{"compound": "4H-SiC", "space_group": "P63mc", "system": "Cl–vacancy complex (Cl_C–V_C), C(h)–C(h) pair, M = 1 μB (q = 0), M = 0 μB (q = -1)", "method": "HSE06 hybrid DFT", "remark": "such values missed their lab check", "ΔE_rel at q = 0, initial geometry q = -1 [eV]": 0.54, "Huang–Rhys factor S for relaxation in charge state 0 from the geometry of charge state -1": 8.8, "effective mode energy in charge state 0, one-dimensional 0/-1 configuration coordinate [meV]": 57, "ΔE_rel at q = -1, initial geometry q = 0 [eV]": 0.41, "Huang–Rhys factor S for relaxation in charge state -1 from the geometry of charge state 0": 6.2, "effective mode energy in charge state -1, one-dimensional 0/-1 configuration coordinate [meV]": 59}
{"compound": "beta-Si3N4", "space_group": "P63/m", "system": "interstitial Rh, net spin 0 μB at charge -1 and 1 μB at charge -2", "method": "r2SCAN meta-GGA", "remark": "one charge is never the lowest (negative U); such values missed their lab check", "ΔE_rel at q = -1, initial geometry q = -2 [eV]": 0.96, "Huang–Rhys factor S for relaxation in charge state -1 from the geometry of charge state -2": 21, "effective mode energy in charge state -1, one-dimensional -1/-2 configuration coordinate [meV]": 38, "effective mode energy in charge state -2, one-dimensional -1/-2 configuration coordinate [meV]": 40, "spectral width of the emission at T = 0 K (h⁺ capture, initial q = -2) [eV]": 0.55}
{"compound": "InGaZnO4", "space_group": "P2/m", "system": "W on the Ga site (W_Ga), cation-ordered cell, M = 0 μB at charge +3, M = 1 μB at charge +2", "method": "r2SCAN meta-GGA", "remark": "such values missed their lab check", "ΔE_rel at q = +3, initial geometry q = +2 [eV]": 0.95, "Huang–Rhys factor S for relaxation in charge state +3 from the geometry of charge state +2": 24, "effective mode energy in charge state +3, one-dimensional +3/+2 configuration coordinate [meV]": 34, "effective mode energy in charge state +2, one-dimensional +3/+2 configuration coordinate [meV]": 32}
{"compound": "quartz (SiO2)", "space_group": "P3221", "system": "S–vacancy complex (S_O–V_O), total magnetic moment 1 μB for q = -1 and 0 μB for q = -2, metastable configuration at q = -1", "method": "r2SCAN meta-GGA", "remark": "the same atoms are lower as another defect; it has rearranged away from the named sites; such values missed their lab check", "ΔE_rel at q = -1, initial geometry q = -2 [eV]": 2.86}
{"compound": "monoclinic HfO2", "system": "H–N complex (H_i–N_i), total magnetic moment 0 μB for q = +2 and 1 μB for q = +1, metastable configuration at q = +2", "method": "DD-r2SCAN", "remark": "a lower electronic state was found; one charge is never the lowest (negative U); from an extrapolated curve; such values missed their lab check", "ΔE_rel at q = +1, initial geometry q = +2 [eV]": 5.07}
{"compound": "hexagonal GaN", "system": "W at an interstitial site (W_i), total magnetic moment 1 μB for q = +3 and 2 μB for q = +2, metastable configuration at q = +2", "method": "r2SCAN meta-GGA", "remark": "such values missed their lab check", "ΔE_rel at q = +3, initial geometry q = +2 [eV]": 0.67, "Huang–Rhys factor S for relaxation in charge state +3 from the geometry of charge state +2": 30, "effective mode energy in charge state +3, one-dimensional +3/+2 configuration coordinate [meV]": 19, "effective mode energy in charge state +2, one-dimensional +3/+2 configuration coordinate [meV]": 16, "spectral width of the emission at T = 0 K (h⁺ capture, initial q = +2) [eV]": 0.36}
{"compound": "diamond cubic Si", "space_group": "Fd-3m", "system": "Se–Se complex (Se_Si–Se_Si), total magnetic moment 0 μB for q = +2 and 1 μB for q = +1", "method": "HISS", "remark": "such values missed their lab check", "ΔE_rel at q = +2, initial geometry q = +1 [eV]": 0.02, "Huang–Rhys factor S for relaxation in charge state +2 from the geometry of charge state +1": 0.95, "effective mode energy in charge state +2, one-dimensional +2/+1 configuration coordinate [meV]": 25, "ΔE_rel at q = +1, initial geometry q = +2 [eV]": 0.02, "Huang–Rhys factor S for relaxation in charge state +1 from the geometry of charge state +2": 0.93, "effective mode energy in charge state +1, one-dimensional +2/+1 configuration coordinate [meV]": 24}
{"compound": "alpha-Al2O3", "space_group": "R-3c", "system": "Co at an interstitial site (Co_i), total magnetic moment 1 μB for q = 0 and 0 μB for q = -1", "method": "HSE06 hybrid DFT", "remark": "one charge is never the lowest (negative U); a lower electronic state was found; such values missed their lab check", "ΔE_rel at q = 0, initial geometry q = -1 [eV]": 1.87, "ΔE_rel at q = -1, initial geometry q = 0 [eV]": 2.17}
{"compound": "HfZrO4", "space_group": "Pc", "system": "Mn on the Hf site (Mn_Hf), total magnetic moment 3 μB for q = 0 and 4 μB for q = -1", "method": "DD-r2SCAN", "remark": "such values missed their lab check", "ΔE_rel at q = 0, initial geometry q = -1 [eV]": 1.31, "Huang–Rhys factor S for relaxation in charge state 0 from the geometry of charge state -1": 30, "effective mode energy in charge state 0, one-dimensional 0/-1 configuration coordinate [meV]": 39, "ΔE_rel at q = -1, initial geometry q = 0 [eV]": 1.61, "Huang–Rhys factor S for relaxation in charge state -1 from the geometry of charge state 0": 43, "effective mode energy in charge state -1, one-dimensional 0/-1 configuration coordinate [meV]": 34}
{"compound": "zircon-type HfSiO4", "system": "O monovacancy (V_O), total magnetic moment 0 μB for q = -2 and 1 μB for q = -3", "method": "r2SCAN meta-GGA", "remark": "the spin is unsure; a lower electronic state was found; such values missed their lab check", "ΔE_rel at q = -2, initial geometry q = -3 [eV]": 0.87, "Huang–Rhys factor S for relaxation in charge state -2 from the geometry of charge state -3": 18, "effective mode energy in charge state -2, one-dimensional -2/-3 configuration coordinate [meV]": 37, "ΔE_rel at q = -3, initial geometry q = -2 [eV]": 0.76, "Huang–Rhys factor S for relaxation in charge state -3 from the geometry of charge state -2": 16, "effective mode energy in charge state -3, one-dimensional -2/-3 configuration coordinate [meV]": 36}
{"compound": "beta-Ga2O3", "space_group": "C2/m", "system": "As on O's site, on the O site with 3 Ga neighbours at a mean 1.91 Å, net spin 0 μB at charge +1 and 1 μB at charge 0, in a metastable form at charge +1", "method": "DD-r2SCAN", "remark": "a lower electronic state was found; one charge is never the lowest (negative U); from an extrapolated curve; such values missed their lab check", "ΔE_rel at q = 0, initial geometry q = +1 [eV]": 2.42}